Computed values

Q: What does HSE06 on r2SCAN geometries give for the 96 O atoms in InGaZnO<sub>4</sub> in the amorphous phase (pristine structure from quench run 4) (remark: such values missed their lab check; a learned potential made the glass)?
A: The mean absolute ¹⁷O quadrupolar coupling constant C_Q over all sites is 3.82 MHz, the mean abs(C_Q) of ¹⁷O (54 sites, O–metal CN = 3) is 4.83 MHz and the mean abs(C_Q) of ¹⁷O (42 sites, O–metal CN = 4) is 2.52 MHz.